First-principles data

[r²SCAN+rVV10] Ag2BeSnSe4 (I-4), temperature: 100, grain: 2: lattice thermal conductivity κL in the c direction at 100 K from the phonon BTE with the r2SCAN functional = 2.28 W/(m K)